ordered Zr0.5Ti0.5C (R-3m) / r²SCAN / density: 5.828 g/cm³ / mean distance to the nearest neighbour: 2.242 Å / lattice constant a: 3.209 Å / lattice constant c: 15.63 Å / mean distance from the Ti site to its 6 nearest neighbours: 2.219 Å
Ca2CrGaO5 (Ima2) / PBE+U / volume: 12.5 Å³ per atom
AlVO3 (R3c) / r²SCAN / net moment: 0.40 μB per atom
Co3NiCu3Hg (P-6m2), lattice fixed to that of Co3NiCu3Zn / GGA-PBEsol / density of states within about 0.2 eV of the Fermi level: 0.834 states/eV per atom / spin polarisation near the Fermi level: -57.32 % / largest spin moment on one atom: 1.477 μB